hexagonal BaGaGe (space group P63/mmc); r2SCAN meta-GGA; σ_abs/V for a small spherical nanoparticle in water at λ = 400–700 nm: 12 μm²/μm³; σ_abs/V for a small spherical nanoparticle in water at λ = 700–1350 nm: 7.3 μm²/μm³
TaVRh (space group P4mm); r2SCAN meta-GGA; σ_abs/V for a small spherical nanoparticle in water at λ = 400–700 nm: 10 μm²/μm³; σ_abs/V for a small spherical nanoparticle in water at λ = 700–1350 nm: 3.4 μm²/μm³
orthorhombic La2GeN (space group Cmcm); r2SCAN meta-GGA; σ_abs/V for a small spherical nanoparticle in water at λ = 400–700 nm: 14 μm²/μm³; σ_abs/V for a small spherical nanoparticle in water at λ = 700–1350 nm: 7.4 μm²/μm³
orthorhombic InGa2Sn (space group Cmcm); r2SCAN meta-GGA; σ_abs/V for a small spherical nanoparticle in water at λ = 400–700 nm: 4.2 μm²/μm³; σ_abs/V for a small spherical nanoparticle in water at λ = 700–1350 nm: 1.3 μm²/μm³
orthorhombic Pd8Al2Ge (space group Immm); r2SCAN meta-GGA; σ_abs/V for a small spherical nanoparticle in water at λ = 400–700 nm: 19 μm²/μm³; σ_abs/V for a small spherical nanoparticle in water at λ = 700–1350 nm: 4.5 μm²/μm³
tetragonal TaCuAu2 (space group P4mm); r2SCAN meta-GGA; σ_abs/V for a small spherical nanoparticle in water at λ = 400–700 nm: 19 μm²/μm³; σ_abs/V for a small spherical nanoparticle in water at λ = 700–1350 nm: 4.4 μm²/μm³
orthorhombic La2Ru3Si5 (space group Ibam); r2SCAN meta-GGA; σ_abs/V for a small spherical nanoparticle in water at λ = 400–700 nm: 13 μm²/μm³; σ_abs/V for a small spherical nanoparticle in water at λ = 700–1350 nm: 5.2 μm²/μm³
rhombohedral Rh3Pd2 (space group R-3m); r2SCAN meta-GGA; σ_abs/V for a small spherical nanoparticle in water at λ = 400–700 nm: 7.8 μm²/μm³; σ_abs/V for a small spherical nanoparticle in water at λ = 700–1350 nm: 1.5 μm²/μm³
tetragonal YPd14Bi (space group P4/mmm); r2SCAN meta-GGA; σ_abs/V for a small spherical nanoparticle in water at λ = 400–700 nm: 18 μm²/μm³; σ_abs/V for a small spherical nanoparticle in water at λ = 700–1350 nm: 4.3 μm²/μm³
orthorhombic TaWMo (space group Fmm2); r2SCAN meta-GGA; σ_abs/V for a small spherical nanoparticle in water at λ = 400–700 nm: 11 μm²/μm³; σ_abs/V for a small spherical nanoparticle in water at λ = 700–1350 nm: 4.2 μm²/μm³
tetragonal Ca2Ni3AlAs4 (space group P-4m2); r2SCAN meta-GGA; σ_abs/V for a small spherical nanoparticle in water at λ = 400–700 nm: 14 μm²/μm³; σ_abs/V for a small spherical nanoparticle in water at λ = 700–1350 nm: 9.5 μm²/μm³
orthorhombic V3B3C (space group Cmcm); r2SCAN meta-GGA; σ_abs/V for a small spherical nanoparticle in water at λ = 400–700 nm: 14 μm²/μm³; σ_abs/V for a small spherical nanoparticle in water at λ = 700–1350 nm: 4.3 μm²/μm³
hexagonal YPd2Ga (space group P63/mmc); r2SCAN meta-GGA; σ_abs/V for a small spherical nanoparticle in water at λ = 400–700 nm: 28 μm²/μm³; σ_abs/V for a small spherical nanoparticle in water at λ = 700–1350 nm: 4.5 μm²/μm³
cubic YNbAl4 (space group F-43m); r2SCAN meta-GGA; σ_abs/V for a small spherical nanoparticle in water at λ = 400–700 nm: 9.3 μm²/μm³; σ_abs/V for a small spherical nanoparticle in water at λ = 700–1350 nm: 2.8 μm²/μm³
MoMnCo4 (space group F-43m); r2SCAN meta-GGA; σ_abs/V for a small spherical nanoparticle in water at λ = 400–700 nm: 9.5 μm²/μm³; σ_abs/V for a small spherical nanoparticle in water at λ = 700–1350 nm: 4.2 μm²/μm³
rock salt NdS; r2SCAN meta-GGA; σ_abs/V for a small spherical nanoparticle in water at λ = 400–700 nm: 64 μm²/μm³; σ_abs/V for a small spherical nanoparticle in water at λ = 700–1350 nm: 2.1 μm²/μm³